First-principles data

formula  case  theory  change in activation barrier due to zero-point energy [eV]  zero-point energy correction to the reaction energy to the separated products [eV]
hydrogen-passivated silicon (001) surface with 2×1 periodicity  reaction H* + H* → H2(g) (recombinative desorption) at neighbouring atoms of two dimers in one row (Si-H and Si-H), lateral cell area of 2.36 nm²  r²SCAN+rVV10  -0.10  -0.16